First-principles data

crystal, case, theory, remark, final number of broken substrate bonds
bare W(110), "one impact of a neutral 50 eV Ar atom, incident along the normal, on a line that passes 0.87 Å from W at the top and 0.84 Å from W 2.1 Å below the top, slab at 0 K", r2SCAN molecular dynamics, "not checked against measurements; one trajectory, not a mean", 0.00